## RhNi₃Ag₂ in Amm2
r2SCAN results
net magnetization: 0.47 μB/atom

## Sr2Mg2ZnAu3Al4 in Cm
SevenNet-l3i5 (machine-learned potential) results
bulk modulus B: 54 GPa